Calculated properties

MnInF4 (P-1)
functional: r2SCAN+U
45 component of the elastic stiffness tensor in Voigt notation: -3.4 GPa
46 component of the elastic stiffness tensor in Voigt notation: -14.3 GPa
56 component of the elastic stiffness tensor in Voigt notation: -8.4 GPa

V2CrCoIr2Al2 (P-4m2)
functional: DFT (r2SCAN)
CIE L*: 78
a* value: 0.00
CIE 1976 b* coordinate: -7
chroma C*: 7

IrPt5 (Cmmm)
functional: DFT (r2SCAN)
unscreened Drude plasma frequency ħω_p: 6.83 eV
smallest principal Drude plasma energy ħω_p: 6.48 eV
−Re(ε)/Im(ε) at a wavelength of 633 nm: 1.0
fraction of incident sunlight absorbed by an opaque specimen: 19 %
visible transmittance T_vis at a film thickness of 10 nm: 15 %
hyperbolic bandwidth: 0.00 eV

C5H10BrN3O (P-1)
functional: r2SCAN+rVV10
density of states effective mass for electrons: 4.2 m0
N_C (300 K): 2.2e+20 per cm³
energy difference between the first and second conduction bands: 0.85 eV
hole mass: 10 m0
hole DOS mass m_dh: 10 m0
effective density of states at the valence band edge at 300 K: 8.4e+20 per cm³